rVV10 predicts that a free-standing 2D crystal of HfNbSn$_2$S$_8$ (Pm) (2-layer) has an electronic density of states near the Fermi level (within about 0.2 eV) of 0.355 states/eV per atom.
LDA gives the (001) surface of ZrCoGe (Pnma) (10.7 Å thick layer) an electronic density of states near the Fermi level (within about 0.2 eV) of 0.943 states/eV per atom.
BLYP gives a slab cut parallel to the (001) plane of NbRh (approximately 11 Å thick, with Zr on the outermost Nb sites) an electronic density of states near the Fermi level (within about 0.2 eV) of 0.858 states/eV per atom.
HSE03 predicts that PtNi2CuAl4 (P4mm) has an electronic density of states near the Fermi level (within about 0.2 eV) of 0.260 states/eV per atom.
optB86b-vdW predicts that a slab cut parallel to the (001) plane of Sc$_2$TaNbGe$_2$ (approximately 15 Å thick, with Hf on the outermost Sc sites) has an electronic density of states near the Fermi level (within about 0.2 eV) of 1.041 states/eV per atom.
OFR2 predicts that AgInSn$_2$ (P4/mmm) has an electronic density of states near the Fermi level (within about 0.2 eV) of 0.412 states/eV per atom and a Fermi velocity averaged over the Fermi surface of 9.299 10⁵ m/s.
SOGGA predicts that Cd$_4$SnS$_5$ (I4/mmm) has an electronic density of states near the Fermi level (within about 0.2 eV) of 0.118 states/eV per atom.
PBEsol predicts that the (001) surface of Co$_4$Ni (C2/m) (10.5 Å thick layer) has an electronic density of states near the Fermi level (within about 0.2 eV) of 1.285 states/eV per atom, an electron spin polarization in an energy window around E$_F$ of -75.43 % and a largest local magnetic moment (spin contribution) of 1.837 Bohr magnetons.
r2SCAN predicts that the (001) surface of PdAu$_3$Sn$_6$ (P2$_1$/c) (14.4 Å thick layer) has an electronic density of states near the Fermi level (within about 0.2 eV) of 0.386 states/eV per atom.
r2SCAN gives the (110) surface of Zr2Ru3PdSi3 (Amm2) (7.1 Å film) an electronic density of states near the Fermi level (within about 0.2 eV) of 0.623 states/eV per atom.
r2SCAN+rVV10 gives the (110) surface of ordered Ba$_{0.5}$Sr$_{0.5}$Al (Cmcm) (13.1 Å thick layer) an electronic density of states near the Fermi level (within about 0.2 eV) of 0.903 states/eV per atom.
vdW-DF3-opt1 predicts that ScNiGa$_2$ (Cmcm) has an electronic density of states near the Fermi level (within about 0.2 eV) of 0.400 states/eV per atom.
r2SCAN+rVV10 predicts that the (100) surface of Pd$_3$InSn (C2/m) (19.4 Å thick layer) has an electronic density of states near the Fermi level (within about 0.2 eV) of 0.312 states/eV per atom.
r2SCAN+SOC predicts that the (100) surface of TiMo$_6$ (Fmmm) (6.3 Å thick layer) (remark: doubtful) has an electronic density of states near the Fermi level (within about 0.2 eV) of 1.109 states/eV per atom.
r2SCAN gives the (101) surface of TaWSi$_4$ (P4/mmm) (12.0 Å thick layer) an electronic density of states near the Fermi level (within about 0.2 eV) of 0.399 states/eV per atom.
PBEsol predicts that the (100) surface of CaFeNiSi$_2$ (I$\bar{4}$m2) (11.6 Å thick layer) has an electronic density of states near the Fermi level (within about 0.2 eV) of 0.644 states/eV per atom, an electron spin polarization in an energy window around E$_F$ of -3.99 % and a largest local magnetic moment (spin contribution) of 1.769 Bohr magnetons.
vdW-DF2 predicts that the (110) surface of IrPt8 (I4/mmm) (5.9 Å film) has an electronic density of states near the Fermi level (within about 0.2 eV) of 1.656 states/eV per atom.
LDA gives a slab cut parallel to the (001) plane of Pd$_2$Te (approximately 12 Å thick, with Ag on the outermost Pd sites) an electronic density of states near the Fermi level (within about 0.2 eV) of 0.510 states/eV per atom.
PBEsol predicts that the (110) surface of MnN (I4/m) (10.5 Å film) has an electronic density of states near the Fermi level (within about 0.2 eV) of 0.740 states/eV per atom.
LDA gives VIrAl$_2$ (Fm$\bar{3}$m) an electronic density of states near the Fermi level (within about 0.2 eV) of 0.563 states/eV per atom, a Fermi velocity averaged over the Fermi surface of 4.272 10⁵ m/s, an electron spin polarization in an energy window around E$_F$ of 66.61 %, a Hill shear modulus of 97.63 GPa, a Young's modulus E in the Hill approximation of 251.4 GPa and a C$_{11}$ of 271.1 GPa.
r2SCAN gives TaCrN (P31m) an electronic density of states near the Fermi level (within about 0.2 eV) of 0.628 states/eV per atom.
HSE12s+SOC gives the (110) surface of ScZrZn$_2$ (Fm$\bar{3}$m) (9.3 Å thick layer) an electronic density of states near the Fermi level (within about 0.2 eV) of 0.697 states/eV per atom.
PBEsol predicts that the (101) surface of ZrV$_2$Ga$_4$ (I4/mmm) (4.0 Å thick layer) has an electronic density of states near the Fermi level (within about 0.2 eV) of 0.931 states/eV per atom.
r2SCAN predicts that the (10$\bar{1}$0) surface of La$_2$Cu$_6$P$_3$ (P$\bar{6}$2m) (6.2 Å thick layer) has an electronic density of states near the Fermi level (within about 0.2 eV) of 0.329 states/eV per atom.